Calculated properties

Ta-on-Hf substitutional defect near the amorphous HfO<sub>2</sub>/amorphous SiO<sub>2</sub> heterointerface, layer: amorphous HfO<sub>2</sub>, distance from interface 2: 0.1 Å, bonded atoms: 7 O | r²SCAN (remark: one site in one model; a metastable level in HSE06; the glass itself may hold the carrier; includes a wider rearrangement of the stack; not converged with the cell's size; the same calculation in HSE06 missed its lab check) | transition level above valence band of amorphous HfO2 (-1/-2) 3.98 eV | transition level above valence band of amorphous HfO2 (-2/-3) 3.84 eV